Computed values

r²SCAN gives HfNb2C2 (Immm) a volume of 13.9 Å³ per atom.
at 0 K, r2SCAN gives chalcopyrite CuGaS2 (I-42d) a largest clamped Pockels coefficient r of 2.14 pm/V, a largest clamped n³r over the permittivity along the field of 4.45 pm/V and a clamped n³r in the best direction of 43.2 pm/V.
AMSET without the carriers' screening of phonons (r2SCAN's bands fitted to HSE06's, with spin-orbit coupling) gives MgCdTeS (R3m) a mobility of holes at 600 K by AMSET of 24 cm²/(V s), a peak power factor with holes at 600 K by AMSET of 5.8 μW/(cm K²), a Seebeck coefficient with 10¹⁹ holes per cm³ at 600 K by AMSET of 329 μV/K, a peak figure of merit with holes at 600 K for an assumed lattice of 0.30, a mobility of holes at 600 K by AMSET along the second-best axis of 36 cm²/(V s) and a rate at which polar phonons scatter holes in the pure crystal at 600 K of 162.1 per ps.
derived from AMSET without the carriers' screening of phonons (r2SCAN's bands fitted to HSE06's, with spin-orbit coupling), and from the phonons' Boltzmann equation (r2SCAN+rVV10) gives Pb₃CaTe₄ (R3̄m) (temperature: 600, bands: hse06, carriers: holes, doping: 19) a peak figure of merit with holes at 600 K for the lattice scaled from 300 K of 0.248.
r2SCAN+rVV10 gives Ga4SnSb2Se (I-4) (temperature: 300) a lattice thermal conductivity along c at 300 K by the Boltzmann equation in r2SCAN of 8.43 W/(m K).
r2SCAN+rVV10 gives the (110) surface of ordered Mg₀.₄Cd₀.₂Zn₀.₄Se (Imm2) a surface energy of 0.75 J/m².
phonons at Γ and the response to a field (r2SCAN+rVV10) gives Cu2MgGeTe4 (I-42m) (temperature: 600, carriers: holes, doping: 19) a static permittivity, as AMSET was given it of 13.9 and a polar phonon's effective energy of 28 meV.
r²SCAN predicts that painite (CaAl₉ZrO₁₈B) has a lattice thermal conductivity in its best direction at 300 K by the Boltzmann equation in r2SCAN of 8.46 W/(m K).